formula; system; theory; remark; momentum-transfer cross section (at 100 eV) [Å²]; momentum-transfer cross section (at 300 eV) [Å²]; momentum-transfer cross section (at 1000 eV) [Å²]; momentum-transfer cross section (at 3000 eV) [Å²]
isolated neutral P–Sn diatomic system; lowest-energy state found, classical scattering from the repulsive branch, as a function of c.m. collision energy; scalar-relativistic Hartree-Fock; not checked against measurements; 4.08; 2.43; 1.28; 0.610
isolated neutral Y–Sn diatomic system; lowest-energy state found, classical scattering from the repulsive branch, as a function of c.m. collision energy; scalar-relativistic PBE0; not checked against measurements; 5.39; 3.33; 1.85; 0.980
isolated neutral Co–Cs diatomic system; lowest-energy state found, classical scattering from the repulsive branch, as a function of c.m. collision energy; scalar-relativistic MP2; "not checked against measurements; less sure, as one determinant describes the pair poorly; far from CCSD(T), as second order isn't enough"; 4.21; 2.75; 1.55; 0.816
isolated neutral W–Pb diatomic system; lowest-energy state found, classical scattering from the repulsive branch, as a function of c.m. collision energy; scalar-relativistic LDA; not checked against measurements; 5.91; 3.89; 2.29; 1.34
isolated neutral Li–K diatomic system; lowest-energy state found, classical scattering from the repulsive branch, as a function of c.m. collision energy; scalar-relativistic MP2; not checked against measurements; 1.74; 0.762; 0.283; 0.0920
isolated neutral P–Ca diatomic system; lowest-energy state found, classical scattering from the repulsive branch, as a function of c.m. collision energy; scalar-relativistic PBE0; not checked against measurements; 3.35; 1.92; 0.829; 0.361
isolated neutral Sr–Ru diatomic system; lowest-energy state found, classical scattering from the repulsive branch, as a function of c.m. collision energy; scalar-relativistic LDA; not checked against measurements; 4.48; 2.98; 1.70; 0.885
isolated neutral Ne–Kr diatomic system; lowest-energy state found, classical scattering from the repulsive branch, as a function of c.m. collision energy; scalar-relativistic r2SCAN; this method missed its lab check on noble gases' repulsion below 80 eV; 3.06; 1.75; 0.852; 0.382